r²SCAN predicts that AuTaO₄ (C2/c, monoclinic) has a ΔE_f of -1.81 eV per atom.

r²SCAN predicts that Be2CoMnO4 (I-4) has a ΔE_f of -2.19 eV per atom.

r2SCAN+U+rVV10 gives MnNbBr₆ (P312, trigonal) a ΔE_f of -1.09 eV per atom.

r²SCAN gives Na₁₄Bi₅ (I4/m, tetragonal) a ΔE_f of -0.48 eV per atom.

r²SCAN predicts that Sc₂HfAu₄Al₂ (Amm2, orthorhombic) (NSP calculation) has a ΔE_f of -0.76 eV per atom.

r²SCAN predicts that Zr₂NiGa₃ (Cm, monoclinic) has a ΔE_f of -0.65 eV per atom.

r2SCAN+rVV10 predicts that Rb₂SeBr₆ (Fm-3m, cubic) has a ΔE_f of -1.06 eV per atom.

r2SCAN+U predicts that FeTiO₃ (iron(II) titanate) (C2/c, monoclinic) has a ΔE_f of -2.54 eV per atom. Measurements on FeTiO3 (R-3) find a formation enthalpy of -1207.1 kJ/mol, or -2.5022 eV/atom (298 K).

GGA-PBE gives NdMg₇ (Fm-3m, cubic) a ΔE_f of 0.04 eV per atom.

HSE predicts that Li₂Hf₃O₇ (P-1, triclinic) has a ΔE_f of -3.15 eV per atom.

r2SCAN+rVV10 gives RbMo₂Br₄Cl₃ (P2/c, monoclinic) a ΔE_f of -1.23 eV per atom.

GGA-PBE predicts that Cs₃KAg₄ (Pm-3m, cubic) has a ΔE_f of 0.12 eV per atom.

GGA-PBE predicts that WRe3B5 (P63mc) has a ΔE_f of -0.28 eV per atom.

r²SCAN gives MnNb4S8 (P63/mmc) a ΔE_f of -1.31 eV per atom.

HSE gives Ra₂PdTeO₆ (Fm-3m, cubic) a ΔE_f of -1.66 eV per atom.

r2SCAN+rVV10 predicts that CuIn3Sb2Se2 (P-4m2) has a ΔE_f of -0.32 eV per atom.

GGA-PBE gives TbReSi₂ (Cmcm, orthorhombic) a ΔE_f of -0.52 eV per atom.

r2SCAN+rVV10 predicts that La₃BiSe₃ (P4/nmm, tetragonal) has a ΔE_f of -2.00 eV per atom.

r²SCAN predicts that Ta₅NiGa₂ (I4/mcm, tetragonal) has a ΔE_f of -0.28 eV per atom.

HSE predicts that SrO (strontium oxide) (P6₃/mmc, hexagonal) has a ΔE_f of -2.71 eV per atom. Experiment gives SrO (Fm-3m) a formation enthalpy of -592 kJ/mol (298 K).

r2SCAN+rVV10 gives spinel mercury chromium sulfide a ΔE_f of -0.86 eV per atom.

r2SCAN+rVV10 predicts that TiNb₆C (I4/mmm, tetragonal) has a ΔE_f of -0.16 eV per atom.

GGA-PBE gives NaH₄F₅ (I4₁/a, tetragonal) a ΔE_f of -1.87 eV per atom.

r²SCAN predicts that KLiMnO₂ (C2/m, monoclinic) has a ΔE_f of -1.81 eV per atom.